DFT results

| crystal | space group | theory | remark | near-Fermi-level density of states (DOS, window half-width ≈ 0.4 eV) [states/eV per atom] |
|---|---|---|---|---|
| PtMg2 | Fm-3m | r2SCAN+SOC | doubtful | 0.313 |